Calculated properties

Within r2SCAN+rVV10, Cu substituting for V in Sr3V2O8 [R-3m] (1 in 4) (remark: doubtful: the cell's symmetry or starting geometry may have kept it from a lower structure) is found to have a substitutional energy of 11.48 eV.
MgPb3SnS5 [R3m, no. 160] was studied in SCAN, where its me* equals 0.28 mₑ.
Within r²SCAN, a niobium-on-tantalum substitution in Sr3Ta2O7 [I4/mmm, no. 139] (1 in 4) is found to have a substitutional energy of 0.03 eV.
γ-TeO2 [P212121, no. 19] was studied in HSE, where its theoretical bandgap energy equals 4.25 eV. When TeO2 (P41212) is measured, the optical gap is 3.5 eV.